Computed values

Formula; Symmetry; Method; Formation energy [eV/atom]
Tl2WO6; Pbcn; r²SCAN+rVV10; -1.49
Zr2PtSb4; Pm; r²SCAN+rVV10; -0.66
LiVF3; P6_322; r2SCAN; -2.96
BaAg2MnO6; Pnma; r2SCAN; -1.26
Ni16O15(OH)2; P-1; r²SCAN+U+rVV10; -1.18
Sb2B3N3TeBr; P321; r²SCAN+rVV10; -0.93
ZrSnGe2; Cmcm; r2SCAN; -0.32
Ti5W3In2; P4/mmm; r2SCAN; -0.13